[TeO2(C2H3O2)(OH)3]2- in aqueous media, octahedral, singlet, ligand bound by 1 carboxyl O; ligand, in any protonation state: acetate
functional: B3LYP-D4/C-PCM with 12 explicit outer waters
d_av(Te–O_carboxyl): 2.198 Å
⟨r(Te–O_oxo)⟩: 1.880 Å
Te–O(H) bond length (avg.): 2.002 Å
number of H-bonds donated by the solute to the outer waters: 2
number of H-bonds accepted from outer-shell waters: 9